[PBEsol] XA-type AlFe2Ni: volume = 11 Å³/atom